Simulation summary

HSE06 hybrid DFT predicts that Cr on In's site in amorphous InGaZnO4 (mean over sites) (remark: this method missed its lab check; a learned potential made the glass) has an E<sub>C</sub> − E<sub>t</sub>, vertical transition +3 → +2 of 0.96 eV.